Ba3PtS4Se2Zr [Cc]
functional: r2SCAN
bulk modulus B0: 47 GPa

antiperovskite GaNNi3, (100) facet
functional: r2SCAN
remark: on the NiGa side of (100), C nearest to Ni, O to Ga
r2SCAN E_act for surface dissociation of CO2 (gas-phase initial state): 0.40 eV